Computed values

PBEsol predicts that ordered W0.5Mo0.5N (P-3m1) has an E_f of -0.53 eV/atom.

PBE predicts that BiLiSe3 (R-3c) has an E_f of -0.25 eV/atom.

LDA predicts that S4SbV (P3m1) (remark: doubtful: it includes the strain energy of another functional's geometry) has an E_f of -0.51 eV/atom.

LDA gives Mg2Sr (P63/mmc) an E_f of -0.12 eV/atom. In experiments on it, the formation enthalpy is -21.3 kJ/mol (MgZn2 type (C14), 298 K).